First-principles data

With vdW-DF3-opt2, we obtain for a neutral Ge monovacancy (v_Ge) in Ti2V2GeSi (P4mm) (24 atoms/cell) a N(E) within ~0.4 eV of EF of 0.800 states/eV per atom.

Calculations on Mn replacing Ir (Mn_Ir) in SrRu2IrGa4 (R-3m) (1/4 substitution) with DFT (r2SCAN) yield a lattice parameter a of 4.224 angstrom, a unit cell dimension c of 27.78 angstrom, an average of the 8 shortest interatomic distances from the doping site of 2.640 angstrom and a relative change in volume per atom of 0.345 %.

With DFT-PBEsol, we obtain for neutral antisite Zr on the Cu sublattice (Zr_Cu) in ZrNi4Cu (F-43m) (24-atom cell, chemical potentials of the pure elements) a defect formation energy of -0.54 eV.

Experiment gives undoped AgGaSe2 (I-42d) a band gap of 1.83 eV (direct). With hybrid DFT (HSE06), we obtain for Ge replacing Se (Ge_Se) in chalcopyrite silver gallium selenide (1/16 substitution) a computed largest Eg near the Fermi energy of 0.940 eV and a computed highest occupied to lowest unoccupied eigenvalue gap of 0.940 eV.

With DFT-PBEsol, we obtain for vanadium replacing Si (site 1 of 3) in GeSi5C5Sn (P3) (1/15 substitution) a computed highest occupied to lowest unoccupied eigenvalue gap of 0.000 eV.

Calculations on the (100) SrNbIr surface (P4/nmm) (6.8 Å slab) with MS-PBEl yield an E_vac − EF of 3.14 eV.

Calculations on Ti3Co2Cu3 (P-62m) with EAM (force field) yield a stiffness matrix element C44 of 67.78 GPa, a VRH Poisson's ratio of 0.359, a vL (polycrystal) of 4.674 km s⁻¹, an aggregate shear-wave velocity VS of 2.192 km s⁻¹ and a θD^el of 301.7 K.

With r2SCAN-L, we obtain for WRh8 (I4/mmm) a N(E) within ~0.4 eV of EF of 1.026 states/eV per atom.

Calculations on Mg4La2IrRh (Amm2) with PET-OMAD-S (machine-learned potential) yield an E_f of -0.45 eV/atom.

With HISS, we obtain for Ni replacing Pd (Ni_Pd) in ErPdCu4 (F-43m) (1/4 substitution) a N(E) within ~0.4 eV of EF of 0.364 states/eV per atom, a spin polarization ratio near the Fermi energy of 8.61 %, a net spin magnetisation per cell of 13.81 μB and a largest atomic spin magnetic moment of 3.104 μB.

Calculations on the (11-20) SrMg2F6 surface (P-31m) (10.5 Å slab) with DFT (r2SCAN) yield a conduction band minimum below the vacuum level of 1.78 eV.

Calculations on the (010) Mg2Zn3S4Se surface (Cm) (5.9 Å slab) with HISS+SOC yield a computed Eg (direct) of 4.110 eV.

With r2SCAN+D3(BJ), we obtain for a 2D sheet of Te2SeO7 (Pmn2_1) (N = 2 layers) a conduction band minimum below the vacuum level of 4.78 eV.

In the lab, MgO (Fm-3m) shows a band gap of 8.0 eV (rock-salt, approximate value). Calculations on magnesium oxide (MgO) with PBE0 yield a computed largest Eg near the Fermi energy of 7.244 eV and a computed highest occupied to lowest unoccupied eigenvalue gap of 7.244 eV.

With DFT (r2SCAN), we obtain for B substituting for Ga (site 4 of 6) in Ga6N3P2As (Pm) (1 in 12) a substitution energy of 0.69 eV.

Calculations on RuCoCu2Al6 (P3m1) with MACE-MPA-0 (machine-learned potential) yield an E_f of -0.42 eV/atom.